- Ga4B6O15 [R3]: r²SCAN + SOC valence spin splitting 2 meV, conduction spin splitting 0.00 meV
- Ba1 K2 O4 Ru1 [No. 119]: r2SCAN site moments (Ru) 0.98 μB, site moments (O) 0.14 μB
- La5 Ru2 Sn1 [No. 140]: r2SCAN states at Fermi level with spin-orbit coupling 1.06 per eV per atom
- Ba1 Mn1 O6 W1 [No. 149]: r²SCAN+U calculated band gap 2.51 eV
- C7H8IN [No. 19]: HSE06 calculated band gap 4.16 eV
- BaCaMgAl [F-43m]: r2SCAN states at the Fermi level 0.77 per eV per atom
- Ba1 Br6 Ca1 Na2 [No. 146]: r²SCAN+rVV10 shifted to the HSE06 gap refractive index at long wavelengths 1.73, electronic permittivity 2.98, refractive index at 589 nm 1.76, birefringence at long wavelengths 0.010, birefringence at 589 nm 0.011, Abbe number 34
- Ca3Ga3Al2 [Cmcm]: r2SCAN energy of formation -0.51 eV per atom
- Ba3 Nb2 O9 Yb1 [No. 164]: r2SCAN volume 14.7 Å³ per atom
- C6H12N10O3 [No. 2]: r²SCAN+rVV10 mean Bader basin volume (C) 5.9 Å³, mean Bader basin volume (H) 3.3 Å³, mean Bader basin volume (O) 17.6 Å³, mean Bader basin volume (N) 14.9 Å³
- NaNiF3 [Pnma]: r²SCAN+U mean spins with what they induce (Ni) 2 μB
- Cu1 Na1 Te3 Zr1 [No. 62]: r²SCAN+rVV10 hole mass (along b) 0.20 m_e, hole mass (along c) 1.3 m_e, hole mass (along a) 22 m_e